DFT results

SrNdAlGeO6 [P21/m], (11-1) surface by r2SCAN → surface energy 1.38 J/m²
BeCHF2 [P-3m1] by r2SCAN+rVV10 → net moment 0.00 μB per atom
Ni3CuH [Pm-3m] by r2SCAN → largest atomic moment 0.41 μB, magnetisation 0.30 T, size of the spin polarisation at Fermi level 56 %, lead of parallel spins over the best other order 23 meV per magnetic atom
SrAcAlTiO6 [F-43m], (211) surface by r2SCAN → surface energy 1.52 J/m²
NiTiTeO6 [P312] by HSE06 → calculated band gap 3.88 eV
InVO2 [C2/m] by r2SCAN (remark: the magnetic order is undecided) → largest atomic moment 1.40 μB, magnetisation 0.40 T, size of the spin polarisation at Fermi level 74 %, lead of parallel spins over the best other order 1 meV per magnetic atom
Ti3WC4 [P63/mmc], (10-10) surface by PBEsol → work function 4.14 eV
Li4ZnTeO6 [Fddd] by HSE06 → energy of formation -1.74 eV per atom
LiSr2Mg2AlN4 [P21/m] by r2SCAN+U ΔSCF, scaled to measurement → estimated energy of Ce³⁺'s lowest 4f-5d absorption 1.86 eV
Ca5Pt3 [I4/mcm] by r2SCAN → energy of formation -0.84 eV per atom
Nb15O37 [C2] by r2SCAN → net moment 0.00 μB per atom
Cr2ZrN4 [Pbcn] by r2SCAN → volume 9.8 Å³ per atom
Y4NiV3O16 [C222] by r2SCAN+U → net moment 0.00 μB per atom
Zn14InGa3O20 [Pm] by r2SCAN → density 5.89 g/cm³, energy above competing phases 24 meV/atom, cohesive energy 4.05 eV/atom
AgBeGaTe3 [Cm] by r2SCAN+rVV10 → density 5.76 g/cm³, energy above competing phases 45 meV/atom, cohesive energy 3.24 eV/atom
Cd6Te5S [P31m] by r2SCAN+rVV10 → shear modulus 14 GPa, Young's modulus 37 GPa
GeSi8As3 [P3m1] by HSE06 → volume 22.5 Å³ per atom
BiMo6Te6I [R-3] by rev-vdW-DF2 → density 7.76 g/cm³, energy above competing phases 55 meV/atom, states at Fermi level 0.55 per eV per atom
anti-Ruddlesden–Popper Ca4As2O by r2SCAN → energy of formation -1.95 eV per atom
LiBaTeI [P-3m1], (11-20) surface, atoms: as cut, against: InP by r2SCAN+rVV10 → semilocal ionisation energy 4.93 eV, semilocal electron affinity 1.98 eV, barrier for electrons from InP without a hybrid 2.34 eV, barrier for holes from InP without a hybrid -0.45 eV, limiting barrier from InP without a hybrid -0.45 eV
Mg4UON4 [I4/m] by r2SCAN → volume 11.1 Å³ per atom
CsTi9B12Sb6 [P-31m] by r2SCAN+rVV10 → volume 15.7 Å³ per atom
Ti5ON3 [R-3m] by r2SCAN (remark: the magnetic order is undecided) → largest atomic moment 0.14 μB, magnetisation 0.10 T, size of the spin polarisation at Fermi level 10 %, lead of parallel spins over the best other order 2 meV per magnetic atom
Cu3Ga7Al4(NH3)4Te2Se16 [C2], (100) surface by r2SCAN+rVV10 → surface energy 0.23 J/m²